DFT results

| Compound | Space group | Case | Method | Effective mass of electrons [m_0] |
|---|---|---|---|---|
| ordered AlP0.4Sb0.6 | Imm2, orthorhombic | - | TASK | 0.35 |
| trirutile magnesium tantalate | - | (001) biaxial strain, ε = -3% | GGA-PBEsol | 1.30 |